Simulation summary

Q: What does r2SCAN give for NaBa2Cu3O6 in Fmmm, orthorhombic?
A: The formation energy from the elements is -1.7 eV/atom.

Task: estimate the r2SCAN+rVV10 result for Y6NiTe5 in C2/m, monoclinic.
Answer: formation energy from the elements -1.4 eV/atom

Task: estimate the r2SCAN result for Mg8Au3Bi2 in Cmmm.
Answer: formation energy from the elements -0.4 eV/atom

Q: What does r2SCAN give for Sc2Zn3Ga2 in C2/m, monoclinic?
A: The formation energy from the elements is -0.5 eV/atom.

Task: estimate the r2SCAN result for Ti4GaC2Sb in P-6m2, hexagonal.
Answer: formation energy from the elements -0.8 eV/atom

Task: estimate the r2SCAN result for NiRh2Zn in Cm, monoclinic.
Answer: formation energy from the elements -0.1 eV/atom

Task: estimate the r2SCAN result for BaMgAg2Au4 in R-3m, rhombohedral.
Answer: formation energy from the elements -0.4 eV/atom

Q: What does r2SCAN give for ordered Pd2Sn0.5Ge0.5 in Pnma, orthorhombic?
A: The formation energy from the elements is -0.5 eV/atom.

Task: estimate the r2SCAN+rVV10 result for C8H6EuNO8 in P-1, triclinic.
Answer: formation energy from the elements -0.9 eV/atom

Task: estimate the r2SCAN result for NiRuRh2 in I4/mmm, tetragonal.
Answer: formation energy from the elements 0.1 eV/atom

Q: What does r2SCAN give for CsKBi2O4 in C2?
A: The formation energy from the elements is -1.4 eV/atom.

Task: estimate the r2SCAN result for SrBi4Si3O13 in P6_3, hexagonal.
Answer: formation energy from the elements -2.3 eV/atom

Task: estimate the r2SCAN result for SrNi3Au2 in P6/mmm.
Answer: formation energy from the elements -0.2 eV/atom

Task: estimate the r2SCAN+U result for A-site-ordered perovskite YCu3Mn4O12.
Answer: formation energy from the elements -1.9 eV/atom

Task: estimate the r2SCAN result for La6Ni2N in P2_1/c, monoclinic.
Answer: formation energy from the elements -0.5 eV/atom

Q: What does r2SCAN give for NaSrPO4 in Pnma?
A: The formation energy from the elements is -2.9 eV/atom.